Calculated properties

(0 0 1)-oriented AlV8Ge2 surface (space group C2/m, no. 12), 11.2 Å film / r²SCAN+D3(BJ)-ATM (remark: doubtful: the cells may be in different spin or electronic states, so their differences needn't come from the stated change) / density of states within about 0.2 eV of the Fermi level: 0.635 states/eV per atom
In2GaPAs2 (space group Pm), Ge substituting for As (site 4 of 4), 1 in 8 / PET-OMat-S (machine-learned potential) / substitution energy: 1.1 eV
(1 1 0)-oriented CoFeMnV surface (space group F-43m, no. 216), 8.0 Å film / PBEsol (remark: doubtful) / net moment: 1.2 μB/atom
(1 0 1)-oriented Cu4Ni surface (space group I4/mmm, no. 139), 9.9 Å film / HSE06 / computed band gap: 0.0 eV; vs measured: bulk Cu0.8Ni0.2 (alloy): band gap = 0 eV (metallic, no gap)
Pt4In (space group Imma), (001) surface, 13.9 Å film / HISS / density of states within about 0.2 eV of the Fermi level: 0.435 states/eV per atom
Mg2GeO4 (space group R-3, no. 148), neutral vacancy on the Mg sublattice (VMg) (site 2 of 2), 42-atom cell / SCAN0 / computed widest gap near the Fermi level: 5.976 eV / computed gap between filled and empty levels: 5.976 eV; vs measured: Mg2GeO4 (spinel, Fd-3m): optical gap = 5.1 eV (film, spectroscopic ellipsometry)
Ta2VO6 (space group C2/m), (010) surface, 3.7 Å film / TM / electron affinity: 3.6 eV
perovskite LuGaO3 (space group Pnma) / HSE12s+SOC / computed smallest direct gap: 6.096 eV
Ga2Hf8C3N3 (space group P-3m1, no. 164), neutral vacancy on the Hf sublattice (VHf) (next to 3 N), 48-atom cell, from the pure elements / BLYP (remark: doubtful: it includes the strain energy of another functional's geometry) / defect formation energy: 2.1 eV
(11-20)-oriented Hf4SbAsP2 surface (space group P-6m2, no. 187), 5.6 Å film / HSE06 / work function: 4.0 eV
Rh3Ru3Ta2 (space group Pm, no. 6) / MACE-MPA-0 (machine-learned potential) / volume: 15 Å³/atom
MoCuO4-III (space group P-1, no. 2), Ge substitutional on O (GeO) (next to 2 Cu and 1 Mo), 1 in 16 / PBEsol (remark: not the ground state) / lattice constant a: 4.791 Å / lattice constant b: 5.213 Å / lattice constant c: 5.673 Å / mean distance from the doped site to its 3 nearest neighbours: 1.911 Å / change in volume per atom: 5.736 %
TiIrPdCu (space group F-43m), (110) surface, 6.4 Å film / r²SCAN+SOC / density of states within about 0.2 eV of the Fermi level: 0.500 states/eV per atom
Al3Cu2 (space group P-3m1, no. 164), Fe substitutional on Cu (FeCu), 1 in 12 / PBEsol / density of states within about 0.4 eV of the Fermi level: 0.271 states/eV per atom
CaSr3O4 (space group Pm-3m, no. 221), F substitutional on O (FO) (next to 6 Sr), 1 in 16 / HSE06 (remark: doubtful: it includes the strain energy of another functional's geometry) / substitution energy: 0.9 eV
(0 1 0)-oriented Pd5V surface (space group Cmmm, no. 65), 11.4 Å film / r2SCAN / net moment: 0.2 μB/atom